First-principles data

The band of the torsion of OH bonded to Si (mixed with the symmetric N-C stretch of CH3 bonded to N; the higher in wavenumber of 2 such; one mode per cell) at the reacting site after the step O-H* + SiMe2(NMe2)2 → O-SiMe(NMe2)2* + CH4 on SiO2 (amorphous, surface OH: 4.1 nm⁻²) (computational cell 1.5 nm² in area) was studied in r2SCAN+rVV10 (remark: such values missed their lab check in r2SCAN+rVV10; one small patch, and a learned potential made the glass; the product may have lower forms), where its ω_harm equals 906 cm^-1.
Within PBEsol, the band of the O-H stretch of OH bonded to two Al (the higher in wavenumber of 2 such; 2 modes per cell) at the reacting site before the step O-H* + Hf(OMe)4 → O-Hf(OMe)3* + MeOH on hydroxyl-covered (0001) face of alpha-Al2O3 with 15.3 bridged OH groups/nm² (computational cell 1.4 nm² in area) (remark: such values missed their lab check in r2SCAN+rVV10) is found to have an intensity-weighted band center in the harmonic approximation of 3757 cm^-1.
Within rev-vdW-DF2, the band of the Si-H stretch of SiH2 bonded to two Si (the lower in wavenumber of 2 such; one mode per cell) at the reacting site before the step Cl* + H* → HCl(g) (with both atoms from the first of two neighbouring top atoms that aren't dimerised (SiH-Cl and SiH-H); each site atom also has an outer H) on otherwise H-terminated Si(001)-2×1 (computational cell 2.4 nm² in area) is found to have an ω_harm of 2093 cm^-1.
A defect pair of a substitutional nitrogen impurity at the oxygen site and a substitutional silicon impurity at the gallium site in ZnGaInO4 [P2/m] (Ga and Zn ordered in rows, charge 0, C1 symmetry, local vibrational mode: the 3rd highest of 4, mainly a stretch of O-Si) was studied in RPBE at r2SCAN's lattice (remark: its lab check passed, but had no case like this), where its harmonic vibrational wavenumber equals 789 cm^-1.